Cu2O4Sc (C2/c, monoclinic), (111) surface plane
functional: r2SCAN
surface energy: 1.2 J/m2

Cu4KS4 (P-3m1, trigonal), (10-11) surface plane
functional: r2SCAN
surface energy: 0.4 J/m2

IrLa8O24Sc7 (P-1, triclinic), (20-3) surface plane
functional: r2SCAN
surface energy: 1.3 J/m2

orthorhombic antiperovskite Ba3OSi, (100) surface plane
functional: r2SCAN
surface energy: 0.5 J/m2

As23Cd12Rh (P1, triclinic), (010) surface plane
functional: r²SCAN+rVV10
surface energy: 0.7 J/m2

Sc4ZrN4 (R-3m), (10-14) surface
functional: r2SCAN
surface energy: 1.9 J/m2

cubic CaO3Si perovskite, (221) surface plane
functional: r2SCAN
surface energy: 1.2 J/m2

BeCu16Ge8S32Zn7 (P-42m, tetragonal), (110) surface plane
functional: r2SCAN
remark: may be polar
surface energy: 0.6 J/m2

BiCePd (F-43m, cubic), (310) surface plane
functional: r²SCAN+rVV10
surface energy: 1.2 J/m2

Mg2Ag6Ga3 (P-1), (11-1) surface
functional: r2SCAN
surface energy: 0.8 J/m2

BaSbTl2 (P4mm, tetragonal), (113) surface plane
functional: r²SCAN+rVV10
surface energy: 0.6 J/m2

Ga2P4Sr3 (C2/c, monoclinic), (101) surface plane
functional: r2SCAN
surface energy: 0.5 J/m2